Simulation summary

According to DFT-r2SCAN, the (210) surface of Nb4FeGa in P4/mcc has an E_surf of 2.44 J/m^2.

According to r2SCAN with the RPA's correction, a neutral vacant boron site in Ti3B2N2 in No. 166 has a formation energy of a neutral B vacancy including the random phase approximation correction of 2.52 eV.

According to r2SCAN+U, NiFe2Si2O8 in No. 14 has a shear modulus G of 73 GPa and a Young's modulus (Y) of 185 GPa.

At the DFT-r2SCAN level, Be3Al4O9 (100) in No. 2 (remark: may be polar) shows an E_surf of 1.81 J/m^2.

According to DFT-r2SCAN, Co17Ag20GaGe3 in No. 147 (remark: the magnetic order is undecided) has a total magnetic moment per atom of 0.70 μ_B/atom.

At the r2SCANh level, Rb32ThTi7O32 in No. 1 shows a total magnetic moment per atom of 0.00 μ_B/atom.

According to BEEF-vdW against the same mixture relaxed again, Cu2InBSe4 in No. 82 (compare: mixture) has a formation energy from competing phases (BEEF-vdW) of 53 meV atom⁻¹.

According to DFT-r2SCAN, NaZn2Ta2F15 in No. 167 has a volume per atom of 14.5 Å^3/atom.

According to r2SCAN+rVV10, against HSE06's band edges, indium on the tin site in YSnI5 in No. 12 has a donor level below the CBM of 2.12 eV, an acceptor transition level relative to the valence band maximum of 1.25 eV, a distance of the deepest charge transition level from the closer band edge of 1.25 eV, an acceptor PL peak energy of 1.33 eV and a classical capture barrier of 0.83 eV.

According to DFT-r2SCAN, Zr4N5 in R-3m has a total magnetic moment per atom of 0.00 μ_B/atom.

According to DFT-r2SCAN, YFe4P2 in P42/mnm (elements: metals) has a formation energy of the most stable exchange antisite pair of 4.80 eV.

Experiment gives MgSe (F-43m) a band gap of 4.05 eV (zinc blende, 300 K). According to GW (G₀W₀@r2SCAN), zincblende magnesium selenide (start: r²SCAN) has a calculated bandgap energy of 4.63 eV.

According to DFT-r2SCAN, LaPt4In (311) in No. 216 has an E_surf of 1.32 J/m^2.

At the DFT-r2SCAN level, Sc3Si2 in No. 127 (remark: the magnetic order is undecided) shows a total magnetic moment per atom of 0.12 μ_B/atom.

According to DFT-r2SCAN, V3WRe5Al in No. 99 has a B0 of 291 GPa.

At the DFT-HSE06 level, Na3Fe3Te2O12 garnet shows a calculated direct gap Eg^dir of 3.99 eV and a calculated Eg (with SOC) of 3.98 eV.